AgWOF5 in C2/c, monoclinic by r²SCAN => density 5.56 g/cm³, energy above competing phases 12 meV/atom, cohesive energy 4.62 eV/atom
VOSe in P1 by r2SCAN+rVV10 => density 5.13 g/cm³, energy above competing phases 90 meV/atom, cohesive energy 5.20 eV/atom, states at Fermi level 0.25 per eV per atom
Mo2CoNiPt3 in P63/mmc, hexagonal by r²SCAN => density 14.55 g/cm³, energy above competing phases 250 meV/atom, cohesive energy 5.41 eV/atom, states at Fermi level 0.60 per eV per atom
LaSc3O6 in Pcca, no spin by r2SCAN+rVV10 => density 4.64 g/cm³, cohesive energy 7.18 eV/atom
In2GeSe5 in P21/c, monoclinic by r2SCAN+rVV10 => density 4.30 g/cm³, energy above competing phases 54 meV/atom, cohesive energy 3.34 eV/atom
YCu3O6 in P63mc by r²SCAN => density 5.49 g/cm³, energy above competing phases 50 meV/atom, cohesive energy 4.73 eV/atom
BiCu2O2(PO4) in Pnma, orthorhombic by r2SCAN+rVV10 => density 6.53 g/cm³, energy above competing phases 33 meV/atom, cohesive energy 4.72 eV/atom
Mg2VO3 in P-3m1, trigonal by r2SCAN+U => density 4.28 g/cm³, energy above competing phases -1 meV/atom
ZnScN in P4/nmm, tetragonal by r²SCAN => density 5.60 g/cm³, energy above competing phases 28 meV/atom, cohesive energy 4.85 eV/atom, states at Fermi level 0.09 per eV per atom
Fe7CoAlSn in R3m, rhombohedral by r²SCAN => density 7.84 g/cm³, energy above competing phases 86 meV/atom, cohesive energy 4.47 eV/atom, states at Fermi level 0.71 per eV per atom
HfMnSn2 in Cmmm, orthorhombic by r²SCAN => density 9.65 g/cm³, energy above competing phases 24 meV/atom, cohesive energy 4.23 eV/atom, states at Fermi level 0.45 per eV per atom
Ti6MnGe in P-4m2, tetragonal by r²SCAN => density 5.32 g/cm³, energy above competing phases 57 meV/atom, cohesive energy 4.63 eV/atom, states at Fermi level 1.10 per eV per atom
Na4IrO4 in I4/m by r²SCAN => density 4.87 g/cm³, energy above competing phases -36 meV/atom, cohesive energy 3.97 eV/atom
La2CoN2 in I4/mmm, tetragonal by r²SCAN => density 7.03 g/cm³, energy above competing phases 57 meV/atom, cohesive energy 5.60 eV/atom, states at Fermi level 0.34 per eV per atom
GeV2S5 in P-4m2, tetragonal by r2SCAN+rVV10 => density 3.76 g/cm³, energy above competing phases 27 meV/atom, cohesive energy 4.57 eV/atom
CuMg4V2O10 in C2/m, monoclinic by HSE06 => density 3.81 g/cm³, energy above competing phases 78 meV/atom
Mo5NiP2 in P-4 by r2SCAN+rVV10 => density 9.03 g/cm³, energy above competing phases 32 meV/atom, states at Fermi level 0.65 per eV per atom
RhZrSbSe5 in C2/m by r2SCAN+rVV10 => density 6.13 g/cm³, energy above competing phases 41 meV/atom, cohesive energy 4.36 eV/atom
Sr4Y4Mn2Fe3Zr3O24 in Cc, monoclinic by r²SCAN => density 5.58 g/cm³, energy above competing phases 58 meV/atom, cohesive energy 6.29 eV/atom
PdAl2O4 in P2/m, monoclinic by r2SCAN+rVV10 => density 5.24 g/cm³, energy above competing phases 49 meV/atom, cohesive energy 5.86 eV/atom, states at Fermi level 0.06 per eV per atom
Hf2Zr2Mn6InGa in P2 by r²SCAN => density 8.44 g/cm³, energy above competing phases 31 meV/atom, cohesive energy 4.32 eV/atom, states at Fermi level 0.60 per eV per atom
RhZn3As3 in Pca21, orthorhombic by r2SCAN+rVV10 => density 7.00 g/cm³, energy above competing phases 183 meV/atom, cohesive energy 3.03 eV/atom, states at Fermi level 0.18 per eV per atom
Ca4Y2Mn3Al9 in P-3m1 by r²SCAN => density 3.34 g/cm³, energy above competing phases 9 meV/atom, cohesive energy 3.63 eV/atom, states at Fermi level 0.41 per eV per atom
SrGa2GeSiO8 in C2/c, monoclinic by r²SCAN => density 4.00 g/cm³, energy above competing phases 24 meV/atom, cohesive energy 5.45 eV/atom